First-principles data

According to hybrid DFT (HSE06), Rh on Mo's site in 2H-MoS2 (P63/mmc) has a nearest-neighbour distance dNN of Rh (neighbour: S), charge +1 of 2.32 angstrom, an off-center displacement of Rh (charge state +1) of 0.27 angstrom, a nearest-neighbour distance dNN of Rh (neighbour: S), charge 0 of 2.26 angstrom, an off-center displacement of Rh (charge state 0) of 0.48 angstrom, a nearest-neighbour distance dNN of Rh (neighbour: S), charge -1 of 2.27 angstrom and an off-center displacement of Rh (charge state -1) of 0.55 angstrom.
At the r2SCAN+rVV10 level, Rh at the W position in 2H-tungsten disulfide shows a nearest-neighbour distance dNN of Rh (neighbour: S), charge -1 of 2.29 angstrom, an off-center displacement of Rh (charge state -1) of 0.54 angstrom, a nearest-neighbour distance dNN of Rh (neighbour: S), charge -2 of 2.29 angstrom and an off-center displacement of Rh (charge state -2) of 0.61 angstrom.
According to hybrid DFT (HSE06), rhodium atom replacing platinum in a free-standing 1T-PtS2 monolayer (remark: such sites, shapes and spins missed their lab check) has a d_min(Rh–S) in charge state -1 of 2.37 angstrom and a Bader charge of the Rh atom in charge state -1 of 0.61 e.